Calculated properties

* gas-phase reaction WCl5(OEt) → WCl5 + OEt: PBE0-D3(BJ) (remark: not checked against measurements; spin-orbit coupling is treated only roughly) DH_298 (bond dissociation enthalpy) 259.6 kJ mol⁻¹, reaction entropy at 298 K and 1 bar 193 J/(mol K)
* gas-phase reaction AlMe3(NH3) → AlMe3 + NH3: r2SCAN-D4//PBE0-D3(BJ) (remark: this method missed its lab check) DH_298 (bond dissociation enthalpy) 100.1 kJ mol⁻¹